## TaNiAl in Imma
PBEsol results
Debye temperature from elastic constants: 476.1 K